Calculated properties

Crystal, Space group, Case, Method, WF [eV]
Mg-Zn-Al compound Mg4Zn7Al10, P-3, (10-10) surface, DFT-r2SCAN, 4.03